- wet chemical oxidation of the Si-Si bond in silicon (cluster model Si(SiH3)3-SiH3) by aqueous ClO⁻, 3 further explicit waters, etchant at 1 mol/L, multistep oxidation: LC-ωPBE-D3(BJ)/SMD//B3LYP-D4 (remark: this method missed its lab check) reactant-complex free energy at 25 °C, referenced to the free reactants 44.7 kJ mol⁻¹, ΔG(INT) vs. separated reactants (bond intact, 25 °C) 48.9 kJ mol⁻¹, Gibbs energy of the second transition state relative to the separated reactants (Si-O forms, Si-Si breaks and O-Cl breaks, 25 °C) 74.1 kJ/mol, Gibbs energy ΔG of the post-reactive complex relative to the reactants at infinite separation (25 °C) -420.8 kJ mol⁻¹
- zircon-type ZrSiO4, phosphorus replacing silicon, net spin 1 μB at charge -2 and 0 μB at charge -3, in a metastable form at charge -2: HISS (remark: it has rearranged away from the named sites; one charge is never the lowest (negative U); such values missed their lab check) reorganization energy in charge state -2, from the optimized geometry of charge state -3 1.58 eV, mean number of phonons emitted (Huang–Rhys factor) on relaxing in charge state -2 from the charge -3 geometry 53, 1D effective phonon energy ħΩ, charge -2, -2/-3 CCD 26 meV, reorganization energy in charge state -3, from the optimized geometry of charge state -2 1.80 eV, mean number of phonons emitted (Huang–Rhys factor) on relaxing in charge state -3 from the charge -2 geometry 43, 1D effective phonon energy ħΩ, charge -3, -2/-3 CCD 38 meV
- tungsten mononitride (WN) (space group Pm-3m), argon interstitial, most stable site, Ar takes a site of N and pushes that atom out, Ar next to 4 W and 9 N, host N displaced off the lattice sites, Ar taken from Ar gas: RPBE on rescaled r²SCAN geometries (remark: not checked against measurements; the lowest interstitial has a host atom off its site, which may take a high barrier to reach; in the undisturbed crystal it would dissolve less, bind to vacancies much more strongly and perhaps move faster; the small cell strains the interstitial, raising its energy) heat of solution without zero-point correction 9.64 eV, ZPE-corrected solution energy (ZPE from r2SCAN) 9.69 eV
- corundum (alumina), defect pair of zinc replacing aluminum and carbon replacing oxygen, charge 0, spin 1/2, about C1 symmetry, nucleus: Al with 5 O at 1.87 to 1.98 Å and 1 C at 1.94 Å, 1.94 Å from the atom with the most spin: hybrid DFT (HSE06) (remark: this charge is never the stable one) ²⁷Al quadrupolar coupling constant -12.3 MHz, quadrupole asymmetry parameter 0.24, spin-up minus spin-down electron count in the atom's Voronoi cell 0.000 electrons, s-orbital spin population in the atom's PAW sphere -0.004 electrons, l = 1 component of the spin population in the atom's PAW sphere -0.005 electrons, d-orbital spin population in the atom's PAW sphere 0.002 electrons
- M-phase (P21/c) Hf0.5Zr0.5O2 (001) film with 6 layers of metal ions and vacuum on both sides, Hf and Zr in alternate planes, 2×1 cell, bare, doped with 2 Nd for Hf and 1 O vacancy per 53 Å² cell, dopants in the second cation layer at the face with the lower vacuum level before doping: r²SCAN+rVV10 (remark: not checked against measurements; the doped film is only metastable; includes a move of the O vacancy to the surface) energy of solution of Nd from hexagonal Nd2O3, releasing monoclinic HfO2 0.450 eV per Nd, vacuum-level step of the doped film minus that of the undoped film (each as the originally higher-level face minus the other) 1.35 eV
- wurtzite gallium nitride (space group P6_3mc), defect pair of a gallium vacancy and scandium replacing gallium, charge -1, spin 1, about Cs symmetry: hybrid DFT (HSE06) total gallium spin population -0.03 electrons, total nitrogen spin population 2.02 electrons, total scandium spin population 0.00 electrons
- aqueous cleavage of the Si-O bond of Si-OH at a corner of the cage Si4O6, whose other corners bear H (a cluster model of SiO2) by HF2⁻, 3 further explicit waters, etchant at 1 mol/L, associative path: ωB97M-V/C-PCM//B3LYP-D4 (remark: this method missed its lab check) largest free energy barrier at 25 °C measured from the reactants or any preceding minimum 37.7 kJ mol⁻¹, log10 of the reaction rate per bond in 1/s from the Eyring equation at 25 °C with 1 M etchant 6.2
- reaction Ru(C2H5)Cp(CO)2* → Ru(C2H5)(CO)2* + (Cp)* on Ru(0001) precovered with 10.1 O per nm², 1.59 nm² cell: r²SCAN+rVV10//rev-vdW-DF2 (remark: the same calculation in rev-vdW-DF2 missed its lab check on clean surfaces' barriers; a lower path may have been missed; DFT didn't follow the whole path) transition-state energy relative to the adsorbed reactant 2.02 eV, apparent activation barrier, referenced to the gas-phase reactant 0.23 eV
- amorphous 3:2:1 indium-gallium-zinc oxide, O atom (bonded to 3 In; 2.95 Å from the defect) at an O vacancy with one H 2.8 Å away (charge -1; as H on metal; the missing O was bonded to 4 In; the metals nearest to the vacant site are In at 1.7 Å, In at 2.0 Å, In at 2.2 Å, In at 2.4 Å and Ga at 3.4 Å): HSE06 on r²SCAN geometries (remark: such values missed their lab check; a learned potential made the glass; it may ionize in a larger cell; metals trap two of the electrons, and in HSE06 such forms are almost never as stable as charge +1) oxygen-17 quadrupolar coupling C_Q 6.18 MHz
- fluorinated monoclinic HfO2(-111), with 18.3 F per nm², then modified (O replaced by 2 F: 2.3 per nm²), recoil ejection of HfF2 from the surface, kick along the outward normal to the group HfF2 as a whole, which has 5 Hf-F bonds to the surface and whose Hf lies 1.52 Å below the highest atom, 1.31 nm² cell at 0 K: r²SCAN molecular dynamics (remark: not checked against measurements) estimated kinetic energy of outward center-of-mass motion of escaped HfF4 for a recoil of 10.59 eV 0.77 eV, estimated kinetic energy of outward center-of-mass motion of escaped HfF4 for a recoil of 13.33 eV 3.07 eV, estimated kinetic energy of outward center-of-mass motion of escaped HfF4 for a recoil of 22.21 eV 11.61 eV
- gas-phase adduct of MoBr4 with N2H4 preceding protonolysis to Mo(NH2NH)Br3 and HBr, triplet: r²SCAN-D4//ωB97X-D3(BJ) (remark: not checked against measurements) ΔH_298 with respect to the isolated reactants -110.1 kJ mol⁻¹
- zinc-blende AlAs (space group F-43m), Cu on Al's site, in its lowest form at each charge: DD-r²SCAN (remark: not checked against measurements) minimum eigenvalue of the elastic dipole tensor P(q = -1), electron chemical potential at the VBM (positive for a defect that expands the host) -4.7 eV, elastic dipole tensor, middle principal component, q = -1, EF at VBM, positive if the defect expands the lattice 0.1 eV, maximum principal elastic dipole, charge -1, EF − E_VBM = 0 (positive for expansion) 0.1 eV
- adsorbed CH3CH(CH3)NCHCH3 on the Al/Cu-terminated (001) facet of the η2 phase of CuAl (lattice parameters a > c > b): detailed balance with unit sticking on optB88-vdW//rev-vdW-DF2 (remark: the same calculation in rev-vdW-DF2 missed its lab check on binding energies) lg(k_des/s⁻¹) at T = 200 °C -1.0, lg(k_des/s⁻¹) at T = 300 °C 2.4, lg(k_des/s⁻¹) at T = 400 °C 4.8
- GeH(SiH3)2-H + H2SO5 reaction (aqueous Ge-H oxidation, cluster model of SiGe), 3 further explicit waters, etchant at 1 mol/L, its parts already together, one-step oxidation: PBE0-D3(BJ)/SMD//B3LYP-D4 (remark: this method missed its lab check; the change with temperature is unreliable; B3LYP-D4 and ωB97M-V disagree, so the saddle may be misplaced; ωB97M-V's barriers for Ge and SiGe are far above those from measured etch rates) log₁₀(k_TST/s⁻¹) per bond (80 °C, [preassociated etchant] = 1 M) -3.3, log₁₀(k_TST/s⁻¹) per bond (130 °C, [preassociated etchant] = 1 M) -2.4
- AlSb (space group F-43m), vacancy on Sb's site, charge +1, no free-carrier scattering, 1e20 defects/cm³: r²SCAN + T-matrix and Boltzmann transport (remark: this method missed its lab check on dopants that give free carriers; the defect's scattering is probably a little low; a lower structure may have been missed; this charge state may not be the stable one) loss of lattice thermal conductivity (LTC) at 300 K 78 %, 300 K thermal resistivity rise due to defects 58 m K/kW
- α-cristobalite SiO2(101) with 4.9 single silanols per nm², band of the rock of CH2 bonded to C and N (mixed with the skeletal bend at CH2 bonded to two C; the 4th highest in wavenumber of 4 such; one mode per cell) at the reacting site after the step O-H* + SiMe3(NC4H8) → O-SiMe2(NC4H8)* + CH4, 1.6 nm² cell: DFT (PBEsol) (remark: not checked against measurements; the product may have lower forms; rough, from few k-points) sum of the two in-plane components of the infrared intensity per cell 7.4 km/mol
- ZrSi2 (space group Cmcm), La on Zr's site, rich limits set by the pure elements or spontaneous vacancies, ignoring other compounds: DFT (r2SCAN) (remark: not checked against measurements) solution energy of La under Zr-rich conditions, relative to bulk La 1.43 eV, solution energy of La under Si-rich conditions, relative to bulk La -0.15 eV
- clean GaAs(001) beta2(2x4), neutral Se atom on As's site, 2.55 nm² cell: r²SCAN+rVV10 (remark: includes a rearrangement of the surface; the reference has a trapped carrier, so it depends on that one's depth) mean length of the Se atom's bonds to the host (in the third atomic layer (a fourfold site)) 2.52 Å, mean length of the Se atom's bonds to the host (in the third atomic layer (a threefold site next to one anion)) 2.37 Å
- diamond cubic silicon (space group Fd-3m), defect pair of the manganese interstitial and substitutional gold, charge 0, spin 2, about Cs symmetry, nucleus: Si with 4 Si at 2.32 to 2.43 Å and 1 Mn at 2.50 Å, 2.5 Å from the atom with the most spin: DD-PBE0 on HSE06 geometries (remark: sensitive to the k-mesh) spin-up minus spin-down electron count in the atom's Voronoi cell 0.078 electrons
- cubic diamond (carbon), substitutional tungsten, charge +1, spin 1/2, about D2d symmetry: PBEsol on HSE06 geometries total carbon spin population 0.35 electrons, total tungsten spin population 0.65 electrons
- a parallel bilayer of MgCl2 on ZrS2 midway between AbC AbC and AbC BcA stacking, sites lettered from the bottom, anions in capitals, strained to a common lattice: r²SCAN+rVV10 (remark: not checked against measurements) relative stacking energy (AbC AbC taken as zero) 14.47 meV per unit cell, van der Waals gap (distance between facing atomic planes) 3.207 Å, potential step ΔV (upper minus lower vacuum) 81.1 mV
- rutile SnO2 (space group P42/mnm), Pd on Sn's site, net spin 0 μB at charge 0 and 1 μB at charge -1: HISS + one-dimensional multiphonon theory with HSE06 coupling (remark: the carrier changes its orbital on the way; from an extrapolated curve; such values missed their lab check badly, and real capture can be far faster) σn(T = 300 K) for direct multiphonon capture of an electron at a defect of charge 0 1.3e-15 cm²
- RuAl(110)/FE-Hf0.5Zr0.5O2(001) (Pca2_1)/RuAl(110) junction at zero bias (short circuit), 8 cation planes thick, ordered alloy, CsCl-type RuAl strained to fit the film, abrupt single-domain model, polarization counted from cubic fluorite, with 1/2 F added for each outermost cation at its top interface: LDA on r²SCAN+rVV10 geometries (remark: not checked against measurements; such voltages were far off in lab checks, mostly with the wrong sign) built-in bias Vbi (TE minus BE electron barrier, D = 0) 0.14 V
- aqueous-phase rupture of the In–O linkage in In(OH)2(H2O)-OIn(OH)2(H2O), a cluster mimicking In2O3, by HF2⁻ in the presence of NH4⁺, 3 further explicit waters, etchant at 1 mol/L, its parts already together, a path on which the metal first binds the new group: ωB97M-V/SMD//B3LYP-D4 (remark: this method missed its lab check; the metal has fewer neighbors than in many solids, so may react far more easily than its film; the metal may hold too few waters; ωB97M-V's barriers on metals are below measured ones; forms with a further bridge, which can be much lower, were left out) ΔG‡ at 25 °C (maximum rise in G from the reactants or any prior on- or off-path minimum) 62.7 kJ mol⁻¹, log₁₀(k_TST/s⁻¹) per bond (25 °C, [preassociated etchant] = 1 M) 1.8